First-principles data

Calculations on butylphosphonic acid adsorbed on amorphous Ta2O5 with 4.7 OH per nm² (1.27 nm² cell, gas at 10 Pa) with transition-state theory on ωB97M-V//r2SCAN+rVV10 (remark: not checked against measurements; one patch of a glass that a learned potential made; the slab has a lower form) yield a log10 of the equilibrium fractional coverage by the intact molecule at 250 °C, ignoring reactions of 0.0.
Calculations on Mo(CO)6 adsorbed on β-Si₃N₄(0001) with 6.0 Si-H/nm² and 6.0 NH/nm² (1.50 nm² cell, gas at 10 Pa) with transition-state theory on optB88-vdW//r2SCAN+rVV10 (remark: not checked against measurements) yield a log10 of the equilibrium fractional coverage by the intact molecule at 250 °C, ignoring reactions of -8.1.
Calculations on tricarbonyl(trimethylenemethane)ruthenium adsorbed on a full inhibitor layer of 1,3-dimethylimidazol-2-ylidene (bound by IMe → C5H7N2* + ½ H2; 3.8 per nm²), less one molecule per cell, on clean Ru(0001) (1.57 nm² cell, gas at 10 Pa) with transition-state theory on rev-vdW-DF2//r2SCAN+rVV10 (remark: not checked against measurements; the adsorbed precursor has a lower state, perhaps behind a barrier; with estimated vibrations) yield a log10 of the equilibrium fractional coverage by the intact molecule at 250 °C, ignoring reactions of -7.7.
Calculations on tricarbonyl(2,3-dimethylbutadiene)ruthenium adsorbed on a full inhibitor layer of bis(dimethylamino)dimethylsilane (bound by SiMe2(NMe2)2 + H* → SiC4H12N* + C2H7N; 2.1 per nm²), less one molecule per cell, on a-SiO₂ with a surface OH coverage of 4.1 per nm² (1.45 nm² cell, gas at 10 Pa) with transition-state theory on r2SCAN+rVV10 (remark: not checked against measurements; one patch of a glass that a learned potential made; the reference layer relaxed to a lower form; the slab has a lower form; with estimated vibrations) yield a log10 of the equilibrium fractional coverage by the intact molecule at 250 °C, ignoring reactions of -9.2.
Calculations on tetrakis(dimethylamido)zirconium adsorbed on a full inhibitor layer of acetylacetone (enol) (bound by Hacac → C5H7O2* + ½ H2; 2.7 per nm²), less one molecule per cell, on bare Cu(111) (1.48 nm² cell, gas at 10 Pa) with transition-state theory on rev-vdW-DF2//r2SCAN+rVV10 (remark: not checked against measurements; the inhibitors move aside, over an unknown barrier; with estimated vibrations) yield a log10 of the equilibrium fractional coverage by the intact molecule at 250 °C, ignoring reactions of -13.6.
Calculations on HfI4 adsorbed on Cu₂O(100) with a bridging OH density of 5.6 nm⁻², as a model of the native oxide on Cu (1.43 nm² cell, gas at 10 Pa) with transition-state theory on optB88-vdW//r2SCAN+rVV10 (remark: not checked against measurements; includes a rearrangement of the surface) yield a log10 of the equilibrium fractional coverage by the intact molecule at 250 °C, ignoring reactions of 0.0.
Calculations on GeH4 adsorbed on adsorbate-free Ge(100) with p(2×2) dimer buckling (1.28 nm² cell, gas at 10 Pa) with transition-state theory on r2SCAN+rVV10 yield a log10 of the equilibrium fractional coverage by the intact molecule at 250 °C, ignoring reactions of -7.1.
With transition-state theory on ωB97M-V//r2SCAN+rVV10, we obtain for bis(ethylcyclopentadienyl)ruthenium adsorbed on a full inhibitor layer of butylphosphonic acid (bound by BuPO3H2 + OH* → PC4H10O3* + H2O; 3.3 per nm²) on a-HfO₂ with a surface OH coverage of 6.7 per nm² (1.19 nm² cell, gas at 10 Pa) (remark: not checked against measurements; one patch of a glass that a learned potential made; with estimated vibrations) a log10 of the equilibrium fractional coverage by the intact molecule at 250 °C, ignoring reactions of -6.2.